A sheet of ScBiSb2Te6 [Pm] (2 layers) was studied in LDA (remark: doubtful), where its conduction band minimum below the vacuum level equals 5.1 eV.

ZrSeTe [P3m1] was studied in PBE+D3(BJ), where its density of states within about 0.2 eV of the Fermi energy equals 0.259 states/eV per atom and its Fermi-surface average of vF equals 4.210 10⁵ m/s.

Within SevenNet-l3i5 (machine-learned potential), a neutral vacancy on the Lu sublattice in B2 IrLu (32-atom cell, Ir-rich) is found to have a formation energy E_f of 1.9 eV.

Within PET-OMAD-S (machine-learned potential), Ag3Al [I4/mmm] is found to have a mean atomic volume of 16 Å³ per atom.

SrLiSn [P63/mmc] was studied in LDA+SOC, where its density of states within about 0.4 eV of the Fermi energy equals 0.228 states/eV per atom.

Within HSE06@PBE, an ordered CdSe0.5Te0.5(11-20) slab [P3m1, No. 156] (6.7 Å film) is found to have a conduction band minimum below the vacuum level of 3.6 eV.

Within LDA, an AuCu3-type In3Sc(111) slab (10.3 Å film) (remark: doubtful: it includes the strain energy of another functional's geometry) is found to have a specific surface energy of 0.8 J/m2.

a B2NP(11-20) slab [P3m1, No. 156] (8.6 Å film) was studied in LDA (remark: doubtful: it includes the strain energy of another functional's geometry), where its specific surface energy equals 0.3 J/m2.

Within PBEsol, the (100) surface of Ti2GeSi3 [C2] (6.3 Å film) is found to have a specific surface energy of 2.0 J/m2.

Within PBE+D3(BJ), a GeN4Si2(010) slab [P21/m, No. 11] (4.4 Å film) is found to have a conduction band minimum below the vacuum level of 5.4 eV.

Within r²SCAN, a Pb2S3Sn(110) slab [I4/mmm, No. 139] (11.9 Å film) (remark: doubtful: it includes the strain energy of another functional's geometry) is found to have a specific surface energy of 0.1 J/m2.

Within HSE06@PBE, ordered Mg0.5Zn0.5Cl2 [P2/m, No. 10] is found to have a calculated direct band gap of 5.849 eV.

Within r2SCAN+SOC, the (11-20) surface of SrPtZnGa [R3m] (4.4 Å film) (remark: doubtful: it includes the strain energy of another functional's geometry) is found to have a specific surface energy of 0.9 J/m2.

A neutral vacancy on the Mo sublattice (site 1 of 2) in MoN [P63/mmc, No. 194] (32-atom cell) was studied in r²SCAN, where its average outward displacement of the defect's nearest neighbors equals 0.045 Å and its maximum host-atom displacement Δr_max equals 0.192 Å.

Within r²SCAN, Zr replacing Hf (next to 2 C and 4 N) in CHf4N3 [Pm-3m, No. 221] (1 in 16) is found to have an a-axis lattice constant of 4.546 Å, an average distance from the dopant site to its 6 nearest neighbors of 2.303 Å and a relative variation of the volume per atom of 0.331 %.

A neutral vacancy on the Ge sublattice (site 1 of 3) in ordered Ge1.5Si1.5N4 [Pm, No. 6] (28-atom cell) was studied in PBE, where its average outward displacement of the defect's nearest neighbors equals -0.030 Å and its maximum host-atom displacement Δr_max equals 0.205 Å.

Au3CoCu2In6 [P2/m, No. 10] was studied in SevenNet-0 (machine-learned potential), where its Hill shear modulus equals 14.63 GPa, its VRH-averaged elastic modulus E equals 41.33 GPa, its highest Γ-point phonon frequency of the simulation cell equals 199.2 cm-1, its energy relative to the composition-weighted average of CoAuIn2 and CuAuIn2 in their Cmmm forms equals -10.99 meV/atom, its Hill-averaged Poisson ratio equals 0.413 and its longitudinal wave speed cL in a polycrystal equals 3.200 km s⁻¹.

A neutral vacancy on the W sublattice in hexagonal CW (under -3% of biaxial strain in the (0001) plane, 36-atom cell) was studied in PBE, where its average outward displacement of the defect's nearest neighbors equals 0.076 Å and its maximum host-atom displacement Δr_max equals 0.089 Å.

a L12 MnPt3(111) slab (6.8 Å film) was studied in PBE, where its density of states within about 0.2 eV of the Fermi energy equals 1.078 states/eV per atom, its spin polarization around the Fermi energy equals -6.01 % and its maximum local spin moment equals 4.059 μB.

a CoFeNi(100) slab [Imm2, No. 44] (4.9 Å film) was studied in PBE, where its work function equals 4.3 eV.

Within PBE, a (110) film of SiS2 (about 14 Å thick, with Te for the outermost S) is found to have an ionisation energy of 5.8 eV.

The (111) face of diamond (C) (12.3 Å film, hydrogen-capped) was studied in rev-vdW-DF2, where its γ (relative to bulk and molecular H2) equals -0.547 J/m2.

Within PW91, an ordered InTe0.5S0.5(100) slab [Pmn21, No. 31] (4.2 Å film) is found to have an ionisation energy of 5.3 eV.

Within PBEsol, the (100) surface of In4AlSb5 [Imm2] (9.1 Å film) is found to have a specific surface energy of 0.5 J/m2.

a Cl6Tl2W(110) slab [Fm-3m, No. 225] (10.7 Å film) was studied in PBEsol (remark: doubtful: it includes the strain energy of another functional's geometry), where its specific surface energy equals 0.1 J/m2.

Neutral antisite P on the Al sublattice (next to 1 As and 3 P) in Al5AsGaP5 [Pmm2, No. 25] (24-atom cell) was studied in PBE, where its average outward displacement of the defect's nearest neighbors equals 0.029 Å and its maximum host-atom displacement Δr_max equals 0.055 Å.

AlGa5As2Sb4 [C222] was studied in LDA, where its mean atomic volume equals 26 Å³ per atom.

Within PBE+U, ordered Ba0.5Sr0.5TiO3 [Fm-3m, No. 225] is found to have a calculated electronic band gap of 2.1 eV. Experimentally, Ba0.5Sr0.5TiO3 (alloy, Pm-3m) has an optical gap of 3.96 eV (film).

The (010) surface of InAl2P3 [Imm2] (17.8 Å film) was studied in PBE, where its ionisation energy equals 5.5 eV.

N replacing O (4-fold site) in ordered In0.5Al1.5O3 [R3, No. 146] (4.17% N) was studied in PBE, where its a-axis lattice constant equals 5.018 Å, its c-axis length equals 13.49 Å, its average distance from the dopant site to its 4 nearest neighbors equals 2.026 Å and its relative variation of the volume per atom equals 0.591 %.

CNScTi [R3m, No. 160] was studied in PET-OMAD-S (machine-learned potential), where its stiffness matrix element C44 equals 172.5 GPa.

a Mo2Nb2W3(100) slab [C2/m, No. 12] (4.9 Å film) was studied in PET-OMat-S (machine-learned potential), where its specific surface energy equals 2.8 J/m2.